Simulation summary

At the DFT-PBEsol level, Sr3NbN3 in Cmcm (remark: doubtful) shows a static dielectric constant of 19.9.